Compound, Functional, log10 k_fwd (s⁻¹) at 200 °C, log10 k_fwd (s⁻¹) at 300 °C, log10 k_fwd (s⁻¹) at 400 °C, "log10 kb (s⁻¹ per site, unit coverages) at 300 °C"
dissociation of adsorbed CH₃C(CH)OH into adsorbed CH₃C(CH)O and H on the Co/Si-terminated CoSi₂(110) surface, harmonic transition-state theory on RPBE//rev-vdW-DF2, 10.2, 10.7, 11.1, 6.8